DFT results

Formula; System; Functional; Remark; Fermi energy referenced to the CBM (RBA, dopant-free host, same electron density) [eV]; Density of states at the Fermi energy for a rigid-band model of the pristine host with equal electron density [per eV per cm³]
cubic SrTiO3 (Pm-3m) doped with W on 6.25% of the Ti sites (1.0×10²¹ cm⁻³); neutral dopants in a periodic supercell, undoped r2SCAN lattice parameters, without SOC; r2SCAN; not checked against measurements; 0.220; 1.6e+22